{"compound": "FeNiCu₂", "space_group": "No. 99", "method": "LDA", "remark": "doubtful: it includes the strain energy of another functional's geometry", "energy of formation [eV/atom]": 0.07}
{"compound": "InGa₂Al₂N₅", "space_group": "No. 44", "method": "r²SCAN", "mean electron mass [m_e]": 0.22}
{"compound": "VRh₂Cu", "space_group": "No. 40", "method": "PET-OMat-S (machine-learned potential)", "bulk modulus [GPa]": 215}
{"compound": "Cd₅Al₃", "space_group": "No. 123", "method": "PET-OMat-S (machine-learned potential)", "lowest optical phonon at the zone centre (negative if imaginary) [cm⁻¹]": 29.48}
{"compound": "Cu2Sc2S3Te", "space_group": "C2", "method": "r²SCAN+SOC", "hole mass (harmonic mean over directions) [m_e]": 0.320}
{"compound": "Nb₂InB₂", "space_group": "No. 65", "method": "PBEsol", "phonon-limited resistivity at 300 K [μΩ cm]": 28.4}
{"compound": "CaInAlTe4", "space_group": "P4/nbm", "method": "PET-MAD-S 1.6 (machine-learned potential)", "volume [Å³/atom]": 33.8}
{"compound": "As₂OS₂", "space_group": "No. 36", "method": "HSE06+D3(BJ)", "energy of formation [eV/atom]": -0.39}
{"compound": "HfZrRh₂As₂", "space_group": "No. 160", "method": "GW (G0W0@r²SCAN)", "calculated band gap [eV]": 1.34}
{"compound": "WTiC", "space_group": "No. 164", "method": "r²SCAN", "density of states within about 0.2 eV of the Fermi level [states/eV per atom]": 0.579, "Drude plasma energy (mean over directions) [eV]": 3.481, "Drude plasma energy (in the basal plane) [eV]": 3.769, "Drude plasma energy (along c) [eV]": 2.819, "resistivity times mean free path, ρλ (mean over directions) [10⁻¹⁶ Ω m²]": 13.05, "resistivity times mean free path, ρλ (in the basal plane) [10⁻¹⁶ Ω m²]": 11.09}
{"compound": "CdZnOS", "space_group": "No. 129", "method": "HSE06", "volume [Å³/atom]": 17.0}
{"compound": "Ca2ScNbO6", "space_group": "R-3", "method": "HSE06", "density [g/cm³]": 4.236, "mean distance to the nearest neighbour [Å]": 2.056, "lattice constant a [Å]": 5.591, "lattice constant c [Å]": 13.64, "mean distance from the Ca site to its 3 nearest neighbours [Å]": 2.317}
{"compound": "TaNb₂Mo₃", "space_group": "No. 123", "method": "vdW-DF2", "density of states within about 0.4 eV of the Fermi level [states/eV per atom]": 0.727}
{"compound": "RuCu₃", "space_group": "No. 47", "method": "LDA", "energy of formation [eV/atom]": 0.25}
{"compound": "Sn₃InO", "space_group": "No. 221", "system": "(001)-plane biaxial strain: -1%", "method": "PBEsol", "volume [Å³/atom]": 22.3}
{"compound": "Zn₂Si₂P₃Sb", "space_group": "No. 5", "system": "lattice parameters set to Cd₂Si₂P₃Sb values", "method": "PBEsol", "lowest optical phonon at the zone centre (negative if imaginary) [cm⁻¹]": 82.39}
{"compound": "La₃Sb₂Te", "space_group": "No. 164", "system": "lattice parameters set to Y₃Sb₂Te values", "method": "WC", "density of states within about 0.2 eV of the Fermi level [states/eV per atom]": 0.337}
{"compound": "BaCaCuGe", "space_group": "No. 160", "method": "PBEsol", "resistivity times mean free path, ρλ (mean over directions) [10⁻¹⁶ Ω m²]": 22.53, "resistivity times mean free path, ρλ (in the basal plane) [10⁻¹⁶ Ω m²]": 18.05, "resistivity times mean free path, ρλ (along c) [10⁻¹⁶ Ω m²]": 44.76, "Poisson's ratio (Hill average)": 0.300}
{"compound": "Ag2O3", "space_group": "Fdd2", "method": "HSE06", "longest distance from Ag to its first shell of neighbours [Å]": 2.042}
{"compound": "Mo₃S₄SeTe", "space_group": "No. 8", "system": "at 4 GPa", "method": "r²SCAN+D3(BJ)", "remark": "without LO-TO splitting", "top optical phonon [cm-1]": 451}
{"compound": "Sr₄GeS₅", "space_group": "No. 79", "method": "r²SCAN+rVV10", "mean electron mass [m_e]": 0.45}
{"compound": "Rb₂TlInO₄", "space_group": "No. 10", "system": "(010)-plane biaxial strain: +1%", "method": "r²SCAN+D3(BJ)-ATM", "static permittivity": 12.1}
{"compound": "Hf₂NbSe₂Te₄", "space_group": "No. 156", "system": "+0.5% uniaxial strain parallel to [11-20]", "method": "HSE06+D3(BJ)", "calculated band gap [eV]": 0.00}
{"compound": "Ni₅Sb", "space_group": "No. 65", "method": "HISS", "volume [Å³/atom]": 11.6}
{"compound": "Ca₃SSe₂", "space_group": "No. 164", "method": "HSE06+BSE", "refractive index at 589 nm with excitons": 2.482}
{"compound": "calcium hafnate", "space_group": "No. 148", "method": "v2-sregTM", "calculated band gap [eV]": 5.09}
{"compound": "Ba₂LaZrO₆", "space_group": "No. 12", "system": "at 12 GPa", "method": "r²SCAN+SOC", "density of states within about 0.2 eV of the Fermi level [states/eV per atom]": 0.687}
{"compound": "Au₂GaAlSe₄", "space_group": "No. 121", "method": "HSE06", "calculated smallest direct gap [eV]": 0.391}
{"compound": "MgHgSn₂As₂P₂", "space_group": "No. 5", "method": "PBEsol", "transverse speed of sound in a polycrystal [km/s]": 2.160, "elastic Debye temperature [K]": 242.0}
{"compound": "BeCu₂GeTe₄", "space_group": "No. 121", "method": "PET-OMAD-S (machine-learned potential)", "remark": "without LO-TO splitting", "top optical phonon [cm-1]": 464}
{"compound": "Al₄NP₂As", "space_group": "No. 160", "method": "PET-OMat-S (machine-learned potential)", "bulk modulus [GPa]": 87}
{"compound": "Ca₄N₂HI", "space_group": "No. 166", "method": "r²SCAN+SOC", "energy of formation [eV/atom]": -1.17}